HSE06 on r2SCAN geometries run on non-crystalline InGaZnO₄, In atom (bonded to 5 O; 3.93 Å from the defect) at interstitial H (charge -1; as H on metal; nearest metals Zn at 1.6 Å, Zn at 1.8 Å, In at 2.7 Å, In at 2.7 Å and Zn at 3.2 Å) (remark: such values missed their lab check, which had only other elements; a learned potential made the glass; usually not the lowest form at this charge; includes a lasting rearrangement of the glass) finished: C_Q(¹¹⁵In) = -138 MHz